First-principles data

Sr2TiGeO6 in Fm-3m, no. 225 (elements: Ge and Ti) was studied in r²SCAN, where its energy cost of the most favourable interchange of one germanium atom and one titanium atom equals 0.49 eV.